{"compound": "CoSn2", "space_group": "I4/mcm", "method": "LDA", "E_f [eV atom⁻¹]": -0.16}
{"compound": "B19 MoRh", "space_group": "Pmma, orthorhombic", "system": "under uniaxial strain of +2.4% in the [010] direction, other dimensions fixed", "method": "HSE06", "lowest zone-centre optic mode frequency (negative when imaginary) [1/cm]": -100.2}
{"compound": "C4MoSi2W", "space_group": "P3m1, trigonal", "system": "-1% axial strain in the [0001] direction", "method": "PBEsol", "N(E) within ~0.2 eV of EF [states/eV per atom]": 0.380, "strain energy per atom [meV/atom]": 1.432, "axial stress under uniaxial loading (tensile positive) [GPa]": -4.097}
{"compound": "Hg5Mg2Te7", "space_group": "R3m, rhombohedral", "method": "HISS", "calculated bandgap [eV]": 0.62}
{"compound": "ZrSnS2Se2", "space_group": "Pm", "method": "r2SCAN+rVV10", "lowest zone-centre optic mode frequency (negative when imaginary) [1/cm]": 57.44}
{"compound": "BaMgAsF", "space_group": "P4/nmm", "method": "PBEsol", "static k value": 14.9}
{"compound": "In3Rh2", "space_group": "P-3m1, trigonal", "method": "LDA", "E_f [eV atom⁻¹]": -0.38}
{"compound": "Ge2Pb3Si", "space_group": "P3m1, trigonal", "method": "r2SCAN", "N(E) within ~0.2 eV of EF [states/eV per atom]": 0.112}